Compound	Space group	System	Theory	Remark	Result	experimental value
YSbO4	P21/c	-	DD-r2SCANH with spin-orbit coupling	-	calculated VBM–CBM gap 4.92 eV	-
tetragonal V$_{2}$ZrCaO$_{8}$	I$\bar{4}$m2, no. 119	-	r2SCAN+rVV10	-	mass per unit volume 4.01 g/cc; energy relative to the most stable decomposition products -17 meV per atom; cohesive energy (E$_{coh}$) 6.51 eV/atom	-
orthorhombic NiTeO$_{3}$	Pnma, no. 62	(001) surface	r²SCAN	-	valence band maximum below the vacuum level 5.67 eV	-
rhombohedral Bi$_{10}$Se$_{3}$	R$\bar{3}$m, no. 166	-	r2SCAN+D4	-	calculated VBM–CBM gap 0.00 eV	-
triclinic Nb$_{2}$LiO$_{5}$	P1, no. 1	(111) surface	r²SCAN	may be polar	γ$_{surf}$ 0.92 J m⁻²	-
Cs2Se	Pnma	-	a photodiode's simulation (drift-diffusion, with HSE06's gap and AMSET on r2SCAN's bands)	-	photodiode f$_{3dB}$ 1.65 GHz; η × f$_{3dB}$ 1.65 GHz; photocurrent density at saturation 141.3 A/cm²; QE at 355 nm 100 %	-
La6MoO12	R-3	-	r²SCAN	-	mass per unit volume 6.13 g/cc; energy relative to the most stable decomposition products 8 meV per atom; cohesive energy (E$_{coh}$) 6.77 eV/atom	-
monoclinic CdAuPd$_{4}$	C2/m, no. 12	-	r²SCAN	-	magnetic moment per atom 0.00 μB/atom	-
rhombohedral NaMn$_{3}$C$_{4}$O$_{12}$	R32, no. 155	-	r2SCAN+U	-	formation enthalpy -1.81 eV/atom	-
tetragonal PdLa$_{2}$BaO$_{5}$	P4/mbm, no. 127	-	r²SCAN	-	formation enthalpy -2.90 eV/atom	-
wurtzite ZnO	P63mc	-	HSE	-	formation enthalpy -1.54 eV/atom	formation enthalpy = -348.3 kJ/mol (zincite, 298 K)
tetragonal SnBeAg$_{2}$S$_{4}$	I$\bar{4}$2m, no. 121	-	HSE	-	HSE06 hole complexity factor 2.5; hole mass m$_{h}$ along the lowest-mass direction with the HSE06 hybrid functional 0.75 mₑ; largest eigenvalue of the HSE06 hole effective mass tensor 1.02 mₑ; minimum vertical separation between the two highest valence bands near the VBM (HSE06) 0.01 eV; assured N$_{v}$*K* for holes (HSE06) 2.5; assured valence-band density of states effective mass at the HSE06 level 1.64 mₑ	-
Ni12Ga3Sn	P4/mmm	-	r²SCAN	-	modulus of elasticity in shear 90 GPa; modulus of elasticity in tension 236 GPa	-
orthorhombic CrScC$_{2}$	Pmmn, no. 59	(111) surface	r²SCAN	-	γ$_{surf}$ 1.96 J m⁻²	-
tetragonal PtU$_{2}$C$_{2}$	I4/mmm, no. 139	-	r²SCAN	-	max. atomic moment 1.32 Bohr magnetons; spontaneous magnetization 0.48 T; absolute value of the spin polarization at E$_{F}$ 35 %; energy of the lowest non-ferromagnetic order relative to the ferromagnetic state 33 meV per magnetic atom	-
monoclinic TiC$_{2}$O$_{6}$	P2$_{1}$/c, no. 14	(10$\bar{2}$) surface	r²SCAN	-	γ$_{surf}$ 0.60 J m⁻²	-
tetragonal PbBe$_{2}$SiP$_{4}$	I$\bar{4}$, no. 82	-	r²SCAN	-	lattice contribution to the thermal conductivity at room temperature, maximized over direction (Boltzmann equation, r2SCAN functional) 30.25 W/m-K	-
trigonal Be$_{2}$MgN$_{2}$	P$\bar{3}$m1, no. 164	-	r²SCAN	-	modulus of elasticity in shear 182 GPa; modulus of elasticity in tension 418 GPa	-
tetradymite-type Bi$_{2}$Te$_{2}$Se	R$\bar{3}$m, no. 166	-	phonons at Γ and the response to a field (r2SCAN+rVV10)	-	relative permittivity ε$_{r}$ (static, AMSET input) 60.2; effective polar phonon energy 18 meV	-
monoclinic Bi$_{2}$Sr$_{2}$O$_{2}$Te$_{3}$	C2/m, no. 12	-	r2SCAN+rVV10	-	volume 28.0 Å3/atom	-
TiNiSi-type NiMnSi	-	-	r²SCAN	-	ratio of the second-largest to the largest principal plasma energy 0.92; solar-weighted absorptance of a planar surface 45 %; daylight transmittance at a film thickness of 10 nm 23 %; −ε′/ε″ (633 nm) 0.00; optical reflectance for 633 nm light 54 %; ΔR between polarizations at 633 nm 11 points	-
orthorhombic PdMgCa	Pnma, no. 62	(101) surface	RPBE	-	H adsorption energy (RPBE) -0.37 eV	-
Ag2CdGeSe4	I-4	-	r²SCAN	-	formation enthalpy -0.38 eV/atom	-
monoclinic SiS$_{2}$	P2$_{1}$/c, no. 14	-	DD-r2SCANH	-	offset of the lowest direct gap above the band gap computed with DD-r²SCANH 0.21 eV	-